- NH$_4$CuPO$_4$·H$_2$O (space group P2$_1$/c): r²SCAN+rVV10 shifted to the HSE06 gap refractive index at long wavelengths 1.62, electronic permittivity 2.62, refractive index at 589 nm 1.64, birefringence at long wavelengths 0.034, birefringence at 589 nm 0.039, Abbe number 47